restructured clean β-Ga2O3(010) after O-to-F exchange of 0.7 O nm⁻² at 2 F per O removed, simulation cell with a 1.37 nm² cross-section parallel to the surface / rev-vdW-DF2//r2SCAN+rVV10 (remark: a rebuilt layer, which a real surface needn't reach) / surface-modification-induced change in vacuum level relative to the electrostatic potential at the slab center -0.38 eV
Si0.5Ge0.5(100)-(2×1) surface with one H on each dimer atom, after F has replaced 3.3 H per nm², simulation cell with a 1.23 nm² cross-section parallel to the surface / r2SCAN+rVV10 (remark: one random arrangement of the alloy; this method missed its lab check on level shifts) / surface-modification-induced change in vacuum level relative to the electrostatic potential at the slab center 0.70 eV
rearranged form of amorphous Si3N4 with F and NH, after replacing 1.7 N per nm² by 3 F each, simulation cell with a 1.16 nm² cross-section parallel to the surface / rev-vdW-DF2//r2SCAN+rVV10 (remark: a rebuilt layer, which a real surface needn't reach; one patch of a glass that a learned potential made) / surface-modification-induced change in vacuum level relative to the electrostatic potential at the slab center 0.01 eV
originally adsorbate-free diamond(100) with rows of non-buckled dimers in 2×1 order, with 15.8 H nm⁻² added by adsorption, simulation cell with a 1.01 nm² cross-section parallel to the surface / r2SCAN+rVV10 (remark: r2SCAN+rVV10's magnetism here may be an artefact; this method missed its lab check on level shifts) / surface-modification-induced change in vacuum level relative to the electrostatic potential at the slab center -2.62 eV
H-terminated Si(111) (one H per top Si atom) with 3.5 H per nm² additionally adsorbed, simulation cell with a 1.15 nm² cross-section parallel to the surface / HSE06//r2SCAN+rVV10 (remark: a rebuilt layer, which a real surface needn't reach; r2SCAN+rVV10 missed its lab check on level shifts) / surface-modification-induced change in vacuum level relative to the electrostatic potential at the slab center 0.14 eV
initially bare InP(110), after adsorbing 2.7 H per nm², 1.47 nm² cell / HSE06//r2SCAN+rVV10 (remark: r2SCAN+rVV10 missed its lab check on level shifts) / surface-modification-induced change in vacuum level relative to the electrostatic potential at the slab center -0.06 eV
reconstructed, F-bearing fluorinated wurtzite ZnO(10-10) surface with 3.0 HF/nm² adsorbed, simulation cell with a 1.34 nm² cross-section parallel to the surface / HSE06//r2SCAN+rVV10 (remark: a rebuilt layer, which a real surface needn't reach) / surface-modification-induced change in vacuum level relative to the electrostatic potential at the slab center -0.54 eV
amorphous HfO2 with 7.5 oxygen atoms per nm² of its clean surface exchanged for chlorine at 2 Cl per O, simulation cell with a 1.20 nm² cross-section parallel to the surface / HSE06//r2SCAN+rVV10 (remark: a rebuilt layer, which a real surface needn't reach; one patch of a glass that a learned potential made; the slab may be too thin) / surface-modification-induced change in vacuum level relative to the electrostatic potential at the slab center 2.10 eV
HBr/α-Al2O3(0001) adsorption system (7.3 molecules nm⁻², initially clean surface), simulation cell with a 1.37 nm² cross-section parallel to the surface / rev-vdW-DF2//r2SCAN+rVV10 (remark: a rebuilt layer, which a real surface needn't reach) / surface-modification-induced change in vacuum level relative to the electrostatic potential at the slab center 2.15 eV
monolayer MoS2, after replacing 5.7 S per nm² by Cl, 1.40 nm² cell / RPBE//r2SCAN+rVV10 (remark: a rebuilt layer, which a real surface needn't reach) / surface-modification-induced change in vacuum level relative to the electrostatic potential at the slab center -0.63 eV
SiO2(0001) α-quartz slab, initially clean with siloxane termination, following replacement of oxygen by fluorine (2.8 O nm⁻², 2 F for each), simulation cell with a 1.44 nm² cross-section parallel to the surface / RPBE//r2SCAN+rVV10 (remark: a rebuilt layer, which a real surface needn't reach) / surface-modification-induced change in vacuum level relative to the electrostatic potential at the slab center 0.38 eV
initially clean Ge(100)-p(2×2) with buckled dimers after adsorption of 3.1 Br atoms per nm², simulation cell with a 1.28 nm² cross-section parallel to the surface / rev-vdW-DF2//r2SCAN+rVV10 (remark: r2SCAN+rVV10 missed its lab check on level shifts) / surface-modification-induced change in vacuum level relative to the electrostatic potential at the slab center 0.75 eV
H adsorbed on clean AlN(10-10), coverage 8.6 nm⁻², simulation cell with a 0.93 nm² cross-section parallel to the surface / rev-vdW-DF2//r2SCAN+rVV10 / surface-modification-induced change in vacuum level relative to the electrostatic potential at the slab center 0.70 eV
initially bare anatase TiO2(101), after replacing 2.6 O per nm² by S, 1.16 nm² cell / r2SCAN+rVV10 / surface-modification-induced change in vacuum level relative to the electrostatic potential at the slab center 0.44 eV
hydroxylated (-111)-oriented monoclinic ZrO2 with 4.5 bridging OH nm⁻², plus 3.0 adsorbed HF nm⁻², simulation cell with a 1.33 nm² cross-section parallel to the surface / r2SCAN+rVV10 (remark: a rebuilt layer, which a real surface needn't reach) / surface-modification-induced change in vacuum level relative to the electrostatic potential at the slab center 0.56 eV
initially bare amorphous InGaZnO4, after adsorbing 12.0 H per nm², 1.16 nm² cell / r2SCAN+rVV10 (remark: a rebuilt layer, which a real surface needn't reach; one patch of a glass that a learned potential made) / surface-modification-induced change in vacuum level relative to the electrostatic potential at the slab center -0.81 eV
4H-SiC(0001), with one H on each top Si atom, after adsorbing 8.1 H per nm², simulation cell with a 0.98 nm² cross-section parallel to the surface / r2SCAN+rVV10 (remark: a rebuilt layer, which a real surface needn't reach; on the hexagonally stacked one of this polytype's two terraces; this method missed its lab check on level shifts) / surface-modification-induced change in vacuum level relative to the electrostatic potential at the slab center -0.43 eV
initially bare bixbyite Y2O3(111), after replacing 0.5 O per nm² by 2 Cl each, 1.94 nm² cell / rev-vdW-DF2//r2SCAN+rVV10 / surface-modification-induced change in vacuum level relative to the electrostatic potential at the slab center 0.30 eV
rearranged hydroxylated hexagonal La2O3(0001) surface with OH groups, after substitution of Cl for 0.8 OH per nm², simulation cell with a 1.20 nm² cross-section parallel to the surface / HSE06//r2SCAN+rVV10 / surface-modification-induced change in vacuum level relative to the electrostatic potential at the slab center 0.26 eV
GaN(0001) surface with 3/4 ML OH and 1/4 ML H2O atop Ga, after substitution of Cl for 8.6 OH per nm², simulation cell with a 1.05 nm² cross-section parallel to the surface / r2SCAN+rVV10 (remark: a rebuilt layer, which a real surface needn't reach; the polar slab has an unscreened field; the starting surface has a lower form) / surface-modification-induced change in vacuum level relative to the electrostatic potential at the slab center 1.14 eV
fluorinated MgO(111) with 13.1 bridging F atoms per nm², in which 1.1 O atoms per nm² are then each replaced by 2 F, simulation cell with a 0.92 nm² cross-section parallel to the surface / HSE06//r2SCAN+rVV10 (remark: a rebuilt layer, which a real surface needn't reach) / surface-modification-induced change in vacuum level relative to the electrostatic potential at the slab center 1.22 eV